DFT results

2H-tungsten(IV) sulfide (P6₃/mmc), Cl(S)-Nb(W), 2H polytype, experimental lattice constants, charge state 0 / DFT-r2SCAN / Bader charge of S (mean over 3 atoms 2.6 Å from the defect's centre): -0.73 e / Bader charge of W (mean over 2 atoms 2.6 Å from the defect's centre): 1.32 e / Bader charge of S (mean over 3 atoms 3.4 Å from the defect's centre): -0.71 e / Bader charge of W (mean over 2 atoms 3.4 Å from the defect's centre): 1.33 e / Bader charge of S (mean over 2 atoms 4.0 Å from the defect's centre): -0.68 e / Bader charge of W (mean over 2 atoms 4.1 Å from the defect's centre): 1.34 e
one additional S atom incorporated in an amorphous TiSi matrix, in one cell, at the most stable site, with nearby atoms Ti 2.28, Ti 2.30, Ti 2.38, Ti 2.50, Ti 2.54, Ti 2.69, Ti 2.72 Å away / DFT-r2SCAN (remark: a most stable site has a host atom moved to another place, and a lower one may have been missed; a learned potential made the glass) / Bader charge of S: -1.56 e / rough partial volume of S: 19.8 Å³ / largest displacement of a host atom (one of Si): 2.91 Å
Ni (Fm-3m), interstitial S, ferromagnetic, most stable site, S next to 6 Ni / RPBE / Bader charge of S: -0.57 e / Bader volume of S: 11.7 Å³ / magnetic moment of S: 0.01 μB / change in total magnetic moment from the perfect crystal: -3.3 μB
molybdenite (moly disulfide) (P6₃/mmc), Se(S)-Va(S), 2H polytype, experimental lattice constants, charge state 0 / DFT-r2SCAN / Bader charge of S (mean over 2 atoms 5.2 Å from the defect's centre): -0.61 e / Bader charge of S (one atom 5.7 Å from the defect's centre): -0.61 e
amorphous Si₂N₂O surface with NH₂, OH and NH densities of 1.7, 3.4 and 3.4 nm⁻², respectively, S atom (in CH3O3S, which has no bond to the surface; bonded to 3 O and C; accepting an H bond from N) of reacted MeSO3H (split into CH3O3S (with no bond to the surface) and H (on N)), adsorbed at a surface density of 0.85 × 10¹⁴ per cm² / r2SCAN on r2SCAN+rVV10 geometries (remark: one small patch, and a learned potential made the glass; the surface is metastable, as it has a lower form; other products may be lower) / Bader charge of S (ground state): 3.24 e / Bader charge of S (with the core hole, counting its charge): 2.39 e / adsorbate's gain of Bader electrons with the core hole (which overstates the charge transfer): 0.10
sphalerite-type ZnS(110) with one H₂S for each top-layer Zn, one third of them dissociated into SH and H, surface S atom (bonded to H and Zn; accepting an H bond from N, donating an H bond to S; level with the adsorbate-free surface's top heavy atom) beside reacted SiMe3(NMe2) (turned into C5H16NSi (with H from the slab, with no bond to the surface)), adsorbed at a surface density of 0.82 × 10¹⁴ per cm² / r2SCAN on r2SCAN+rVV10 geometries (remark: the surface is metastable, as it has a lower form; other products may be lower) / Bader charge of S (ground state): -0.57 e / Bader charge of S (with the core hole, counting its charge): -0.37 e
AlN(0001) with 3/4 ML of F (1 ML = one per top-layer Al atom), S atom (bonded to H and C, and to Al of the surface; donating an H bond to F) of intact adsorbed EtSH, adsorbed at a surface density of 1.00 × 10¹⁴ per cm² / r2SCAN on r2SCAN+rVV10 geometries (remark: the slab has an unscreened polarization field; a bond of the surface opens) / Bader charge of S (ground state): -0.22 e / Bader charge of S (with the core hole, counting its charge): -0.18 e / adsorbate's gain of Bader electrons with the core hole (which overstates the charge transfer): 0.21